Relaxed structures from a DFT study of Ge on Si's site next to a vacancy of C in SiC (P63mc); 4H polytype, on the C site with 4 Si at 1.89 Å and the Si site with 4 C at 1.89 to 1.90 Å

They can include metastable forms, forms that only their symmetry keeps from distorting, and reference structures, such as a clean host or a free molecule. Many lattices were held, and may come from another functional. Learned potentials proposed many of the starting structures, and made any amorphous part.

A supercell with the defect (79 C, 1 Ge and 79 Si atoms, charge -2), relaxed in r2SCAN:
159
Lattice="-6.1558 10.6622 0 7.6948 -2.6655 -10.0772 -12.3116 -5.3311 0" pbc="T T T"
Si -6.126 -5.359 -10.057
Si -7.688 -2.677 -10.073
Si -4.615 -2.667 -10.07
Si -6.173 0.008 -10.072
Si -3.084 -0.001 -10.072
Si 3.098 -0.012 -10.074
Si -7.701 2.686 -10.068
Si -4.625 2.671 -10.068
Si -1.538 2.656 -10.071
Si -3.067 5.328 -10.072
Si 0.013 5.313 -10.072
Si 4.676 -2.685 -10.05
Si -10.62 2.574 -10.024
C -6.168 -5.317 -8.19
C -2.993 -5.231 -8.217
C 1.573 -2.666 -8.19
C 4.708 -2.692 -8.167
C -7.701 -2.648 -8.186
C -4.621 -2.649 -8.183
C -1.516 -2.633 -8.189
C -9.298 0.023 -8.219
C -6.186 0.019 -8.189
C -3.094 -0.002 -8.184
C 0.008 -0.001 -8.19
C 3.098 -0.015 -8.185
C -1.562 2.635 -8.184
C 1.539 2.64 -8.191
C -7.774 2.71 -8.211
C -4.649 2.668 -8.181
C -0.039 5.249 -8.192
C -6.138 5.349 -8.193
C -3.074 5.323 -8.184
Si -9.734 1.98 -7.794
Si -6.156 -3.553 -7.554
Si -3.064 -3.523 -7.563
Si 0.016 -3.544 -7.564
Si -4.645 -0.875 -7.556
Si -1.537 -0.874 -7.56
Si 1.554 -0.891 -7.562
Si 4.655 -0.909 -7.552
Si -7.754 -0.835 -7.574
Si -6.252 1.805 -7.572
Si -3.108 1.77 -7.555
Si -0.004 1.771 -7.561
Si 3.085 1.771 -7.564
Si -4.622 4.448 -7.56
Si -1.551 4.411 -7.557
Si 1.529 4.433 -7.579
Si -7.696 4.461 -7.581
Si -3.025 7.1 -7.555
Ge -4.518 -6.329 -7.531
Si 0.142 7.008 -7.487
C -7.687 -6.223 -5.656
C -9.237 -3.552 -5.668
C -6.167 -3.537 -5.658
C -3.083 -3.537 -5.666
C -10.79 -0.885 -5.677
C -7.72 -0.863 -5.673
C -4.63 -0.876 -5.658
C -1.542 -0.881 -5.665
C 1.542 -0.889 -5.669
C -9.307 1.82 -5.705
C -6.189 1.791 -5.672
C -3.093 1.775 -5.657
C -0.005 1.776 -5.666
C -4.625 4.445 -5.663
C -1.549 4.428 -5.656
C -7.709 4.463 -5.674
C -6.157 7.114 -5.668
C -3.078 7.103 -5.663
C -12.344 1.759 -5.591
C -10.781 4.484 -5.535
Si -9.266 0.056 -5.085
Si -7.758 2.672 -5.087
Si 1.536 2.679 -5.051
Si -9.224 -5.332 -5.046
Si -6.158 -5.311 -5.014
Si -4.623 -2.657 -5.04
Si -1.544 -2.663 -5.047
Si -7.706 -2.642 -5.05
Si -6.178 0.017 -5.049
Si -3.082 0.002 -5.032
Si 0.003 0.001 -5.042
Si -10.792 2.678 -5.006
Si -4.641 2.665 -5.046
Si -1.545 2.656 -5.031
Si -9.24 5.35 -5.018
Si -6.168 5.331 -5.047
Si -3.079 5.326 -5.039
Si -0.012 5.325 -5.021
Si -4.612 7.994 -5.048
Si -1.545 7.99 -5.021
C -9.227 -5.331 -3.163
C -10.771 -2.655 -3.168
C -7.697 -2.655 -3.158
C -9.241 0.016 -3.168
C -6.155 0.006 -3.153
C 0.014 -0.01 -3.161
C -7.706 2.672 -3.168
C -4.617 2.66 -3.152
C -6.154 5.328 -3.155
C -3.073 5.322 -3.151
C -7.698 7.99 -3.166
C -4.608 7.987 -3.166
C -4.617 -2.664 -3.148
C -12.313 -0.01 -3.132
C -3.064 -0.004 -3.138
C -1.533 2.648 -3.137
C -13.859 2.67 -3.131
C -10.787 2.67 -3.112
C -12.324 5.343 -3.126
C -9.225 5.34 -3.127
Si -10.758 -4.433 -2.538
Si -7.699 -4.433 -2.512
Si -12.307 -1.783 -2.509
Si -9.232 -1.76 -2.535
Si -6.155 -1.772 -2.522
Si -3.071 -1.784 -2.515
Si -13.85 0.888 -2.512
Si -10.774 0.891 -2.511
Si -7.699 0.898 -2.533
Si -4.605 0.883 -2.513
Si -1.507 0.867 -2.487
Si -6.161 3.548 -2.529
Si -3.071 3.543 -2.514
Si -15.394 3.558 -2.513
Si -12.32 3.561 -2.501
Si -9.237 3.555 -2.513
Si -10.773 6.22 -2.51
Si -7.689 6.217 -2.511
Si -4.612 6.211 -2.523
Si -6.152 8.865 -2.54
C -10.728 -4.412 -0.682
C -6.151 8.824 -0.687
C -12.3 -1.779 -0.618
C -9.215 -1.76 -0.642
C -6.143 -1.776 -0.627
C -1.465 0.848 -0.573
C -13.848 0.889 -0.618
C -10.768 0.887 -0.615
C -7.678 0.89 -0.631
C -4.579 0.874 -0.614
C -9.231 3.547 -0.616
C -6.144 3.54 -0.628
C -3.055 3.535 -0.622
C -15.4 3.56 -0.624
C -12.319 3.558 -0.609
C -13.843 6.229 -0.626
C -10.769 6.216 -0.614
C -7.688 6.201 -0.62
C -4.604 6.195 -0.636
C -9.22 8.871 -0.621
Si -10.749 -2.655 -0.006
Si -7.688 -2.659 -0.003
Si -9.221 0.007 0
Si -6.133 -0.001 -0.001
Si -7.686 2.662 -0.001
Si -6.145 5.317 0
Si -4.628 7.979 -0.001
